Rh3SnH (rhodium tin hydride) in Pm-3m, No. 221 by r2SCAN => interband ε2 (3 eV) 17, interband ε2 (5 eV) 4.9
intermetallic FeRhIr4 in Pmmm, No. 47 by r2SCAN => interband ε2 (0.5 eV) 185, interband ε2 (0.75 eV) 122, interband ε2 (1 eV) 90, interband ε2 (1.25 eV) 69, interband ε2 (1.5 eV) 55, interband ε2 (2 eV) 40
Pd5PtAg6 in Immm by r2SCAN => interband ε2 (0.5 eV) 20, interband ε2 (0.75 eV) 15, interband ε2 (1 eV) 19, interband ε2 (1.25 eV) 19, interband ε2 (1.5 eV) 17, interband ε2 (2 eV) 14
ScCo2P2 in P4/nmm by r2SCAN => interband ε2 (0.5 eV) 33, interband ε2 (0.75 eV) 25, interband ε2 (1 eV) 17, interband ε2 (1.25 eV) 19, interband ε2 (1.5 eV) 17, interband ε2 (2 eV) 16
Sc4Pd3Ga in R-3m by r2SCAN => interband ε2 (3 eV) 6.5, interband ε2 (5 eV) 13
intermetallic Y2MoRu3 in R-3m, No. 166 by r2SCAN => interband ε2 (0.5 eV) 75, interband ε2 (0.75 eV) 50, interband ε2 (1 eV) 38, interband ε2 (1.25 eV) 35, interband ε2 (1.5 eV) 36, interband ε2 (2 eV) 32
intermetallic MgPd2Zn2 in P4/mbm, No. 127 by r2SCAN => interband ε2 (3 eV) 8.6, interband ε2 (5 eV) 5.2
HfZr3BN3 in Pm-3m, No. 221 by r2SCAN => interband ε2 (0.5 eV) 53, interband ε2 (0.75 eV) 49, interband ε2 (1 eV) 17, interband ε2 (1.25 eV) 9.3, interband ε2 (1.5 eV) 8.3, interband ε2 (2 eV) 11
Ti5In2Si2 (titanium indium silicide) in Cmce, No. 64 by r2SCAN => interband ε2 (3 eV) 12, interband ε2 (5 eV) 11
intermetallic LaPtAg2 in Cmcm, No. 63 by r2SCAN => interband ε2 (3 eV) 11, interband ε2 (5 eV) 6.4
intermetallic Ti8Mo2Os in C2/m, No. 12 by r2SCAN => interband ε2 (0.5 eV) 100, interband ε2 (0.75 eV) 62, interband ε2 (1 eV) 43, interband ε2 (1.25 eV) 36, interband ε2 (1.5 eV) 30, interband ε2 (2 eV) 21
Zr3SnB in Cmcm by r2SCAN => interband ε2 (3 eV) 14, interband ε2 (5 eV) 9.7
Y3MgO (yttrium magnesium oxide) in Pm-3m, No. 221 by r2SCAN => interband ε2 (3 eV) 9.1, interband ε2 (5 eV) 3.1
intermetallic Ca2PdAu3 in Pmm2, No. 25 by r2SCAN => interband ε2 (0.5 eV) 28, interband ε2 (0.75 eV) 13, interband ε2 (1 eV) 12, interband ε2 (1.25 eV) 13, interband ε2 (1.5 eV) 14, interband ε2 (2 eV) 7.0
Sc4SbSe2 in Cmcm, No. 63 by r2SCAN => interband ε2 (3 eV) 8.4, interband ε2 (5 eV) 8.0
intermetallic VNi3Al2 in P4/mmm, No. 123 by r2SCAN => interband ε2 (3 eV) 14, interband ε2 (5 eV) 10
intermetallic Sr2NiIrZn6 in R-3m, No. 166 by r2SCAN => interband ε2 (3 eV) 12, interband ε2 (5 eV) 5.9
intermetallic Mg2Ir2Ga in P4/mbm, No. 127 by r2SCAN => interband ε2 (3 eV) 11, interband ε2 (5 eV) 9.2
intermetallic TiCrCo in Imma, No. 74 by r2SCAN => interband ε2 (3 eV) 23, interband ε2 (5 eV) 9.8
intermetallic Sr2CaPt in Cmcm, No. 63 by r2SCAN+rVV10 => interband ε2 (0.5 eV) 72, interband ε2 (0.75 eV) 41, interband ε2 (1 eV) 32, interband ε2 (1.25 eV) 18, interband ε2 (1.5 eV) 13, interband ε2 (2 eV) 9.0
MnCr2MoO8 in Cmmm by r2SCAN+U => interband ε2 (3 eV) 3.0, interband ε2 (5 eV) 6.5
IrAuB in Fddd by r2SCAN => interband ε2 (0.5 eV) 62, interband ε2 (0.75 eV) 36, interband ε2 (1 eV) 23, interband ε2 (1.25 eV) 21, interband ε2 (1.5 eV) 21, interband ε2 (2 eV) 22
Sc6PtAg5 in Immm by r2SCAN => interband ε2 (0.5 eV) 81, interband ε2 (0.75 eV) 25, interband ε2 (1 eV) 13, interband ε2 (1.25 eV) 8.5, interband ε2 (1.5 eV) 8.4, interband ε2 (2 eV) 6.3
Au8GaSi2 (gold gallium silicide) in C2/m, No. 12 by r2SCAN => interband ε2 (0.5 eV) 110, interband ε2 (0.75 eV) 89, interband ε2 (1 eV) 67, interband ε2 (1.25 eV) 54, interband ε2 (1.5 eV) 40, interband ε2 (2 eV) 19
intermetallic Mg8RuPt2 in Immm, No. 71 by r2SCAN => interband ε2 (0.5 eV) 59, interband ε2 (0.75 eV) 27, interband ε2 (1 eV) 24, interband ε2 (1.25 eV) 24, interband ε2 (1.5 eV) 25, interband ε2 (2 eV) 18
CaCoZnP (calcium cobalt zinc phosphide) in P4/nmm, No. 129 by r2SCAN => interband ε2 (0.5 eV) 54, interband ε2 (0.75 eV) 52, interband ε2 (1 eV) 39, interband ε2 (1.25 eV) 22, interband ε2 (1.5 eV) 13, interband ε2 (2 eV) 9.2
VSe2 (vanadium(IV) selenide) in R-3m, No. 166 by r2SCAN+rVV10 => interband ε2 (3 eV) 8.1, interband ε2 (5 eV) 7.5
intermetallic HfV4Mo5 in P4/mmm, No. 123 by r2SCAN => interband ε2 (0.5 eV) 119, interband ε2 (0.75 eV) 48, interband ε2 (1 eV) 30, interband ε2 (1.25 eV) 31, interband ε2 (1.5 eV) 32, interband ε2 (2 eV) 26
intermetallic ScMg2Rh4In in P4/mmm, No. 123 by r2SCAN => interband ε2 (0.5 eV) 33, interband ε2 (0.75 eV) 28, interband ε2 (1 eV) 28, interband ε2 (1.25 eV) 25, interband ε2 (1.5 eV) 20, interband ε2 (2 eV) 19
La4Ni13C4 (lanthanum nickel carbide) in Cmmm, No. 65 by r2SCAN => interband ε2 (3 eV) 13, interband ε2 (5 eV) 8.2
La2Pt4Sb3As in P-4m2, No. 115 by r2SCAN => interband ε2 (0.5 eV) 57, interband ε2 (0.75 eV) 45, interband ε2 (1 eV) 30, interband ε2 (1.25 eV) 19, interband ε2 (1.5 eV) 15, interband ε2 (2 eV) 17
Fe2P-type Pd2Ge by r2SCAN => interband ε2 (3 eV) 12, interband ε2 (5 eV) 7.7